Computed values

Formula  Space group  Case  Method  Remark  Result
CsAuSe3 (1 0 0) surface  C2/c  t_film = 9.1 Å  DFT-r2SCAN  -  valence band maximum below the vacuum level 4.87 eV
W3Mo3Pt2  P-4m2  neutral Pt vacancy (V_Pt) (next to 8 Mo and 4 W), 32-atom host supercell, chemical potentials taken from the elemental phases  SCAN  doubtful: it includes the strain energy of another functional's geometry  formation enthalpy 4.98 eV
Mo3CAs  Cmcm  -  PET-OMat-S (machine-learned potential)  -  ΔHf -0.11 eV/atom
Au2GaTe3 (0 1 0) surface  Cc  t_film = 6.6 Å  DFT-HSE06  -  work function Φ 5.48 eV